Computed values

Formula & Space group & Functional & CBM effective mass [m_e] \\
\hline
AgAsF4 & No. 123 & DFT-LDA & 0.50 \\